{"formula": "anticotunnite cesium sulfide", "xc": "GW (G0W0 from r2SCAN)", "calculated largest spacing between adjacent energy levels near the Fermi level [eV]": 3.572, "calculated occupied-unoccupied gap [eV]": 3.572}
{"formula": "hexagonal B3ReU", "sg": "P6_3/mmc, No. 194", "case": "hafnium-for-uranium substitution (Hf(U)), 1 of 6 replaced", "xc": "HSE06 hybrid DFT", "substitution energy E_sub [eV]": 0.10}
{"formula": "monoclinic In3Pt2", "sg": "C2/m, No. 12", "xc": "HSE06 hybrid DFT", "density of electronic states g(E) within roughly 0.4 eV on either side of the Fermi level [states/eV per atom]": 0.194}
{"formula": "tetragonal AlBa3O5", "sg": "I4/mcm, No. 140", "case": "cadmium-for-aluminum substitution (Cd(Al)), 1 of 8 replaced", "xc": "r2SCAN meta-GGA", "substitution energy E_sub [eV]": 8.09}